Q: What does PBE give for the magnesium tin tantalum oxide MgSnTa2O8 (Amm2, no. 38) (-0.5% biaxial strain in the (010) plane)?
A: The largest Ta–ligand distance in the first coordination shell is 2.140 Å and the (010) out-of-plane strain is 0.372 %.

Q: What does PBE+D3(BJ) give for the tantalum molybdenum selenide TaMo3Se8 (Imm2, no. 44) (+0.5% biaxial strain in the (010) plane)?
A: The largest Ta–ligand distance in the first coordination shell is 2.570 Å and the (010) out-of-plane strain is -0.209 %.

Q: What does r2SCAN give for the tantalum vanadium boride Ta3V3B8 (Cm, no. 8) (-3.6% biaxial strain in the (001) plane)?
A: The largest Ta–ligand distance in the first coordination shell is 2.460 Å and the (001) out-of-plane strain is 2.578 %.

Q: What does r2SCAN give for Ta2Nb2AsP3 (Pmm2, no. 25) (-1.2% uniaxial strain along [100])?
A: The largest Ta–ligand distance in the first coordination shell is 2.611 Å and the mean strain normal to the load axis is 0.373 %.

Task: estimate the LDA result for TiTaGe2Si2 (F222, no. 22) (+0.8% biaxial strain in the (001) plane).
Answer: largest Ta–ligand distance in the first coordination shell 2.833 Å and (001) out-of-plane strain -0.371 %

Q: What does r2SCAN give for the tin titanium tantalum oxide Sn2TiTaO6 (Pmm2, no. 25) (-1% biaxial strain in the (001) plane)?
A: The largest Ta–ligand distance in the first coordination shell is 2.342 Å and the (001) out-of-plane strain is 1.585 %.

Task: estimate the PBEsol result for Ti3TaSi8 (Cm) (+2.4% uniaxial strain along [010]).
Answer: largest Ta–ligand distance in the first coordination shell 2.844 Å and mean strain normal to the load axis -0.648 %

Task: estimate the PBE result for the tantalum vanadium sulfide Ta3VS10 (Pmm2, no. 25) (at 3 GPa).
Answer: largest Ta–ligand distance in the first coordination shell 2.627 Å and relative volume variation -3.362 %